Calculated properties

With DSH, we obtain for tetragonal Mg3ZnTe4 (No. 121) a theoretical direct band gap of 3.408 eV. With DFT-LDA, we obtain for hexagonal CsS (No. 187) a theoretical direct band gap of 1.863 eV. With hybrid DFT (HSE06), we obtain for trigonal MgBeZnSe3 (No. 156) (+2.4% shear deformation between [1-100] and [0001]) a theoretical direct band gap of 3.204 eV. With DFT (PBEsol), we obtain for rhombohedral HgZn3Se3Te (No. 160) (remark: doubtful: the gap is so narrow that the bands may be crossed or inverted) a theoretical direct band gap of 0.075 eV. With HISS, we obtain for tetragonal Ag2CdI4 (No. 121) (+2.4% (100) biaxial strain, out-of-plane dimension fixed) a theoretical direct band gap of 3.402 eV, an energy difference ΔE with respect to the unstrained lattice of 3.073 meV atom⁻¹ and an average in-plane stress (tensile positive) of 0.502 GPa. With DD-RSH-CAM, we obtain for wurtzite MgS (P63mc) (started as wurtzite) a theoretical direct band gap of 5.375 eV. With GLLB-SC, we obtain for monoclinic SrC2N2Se2 (No. 15) a theoretical direct band gap of 5.612 eV. Calculations on cubic Zn6SnO8 (No. 225) with LC-ωPBE yield a theoretical direct band gap of 8.143 eV.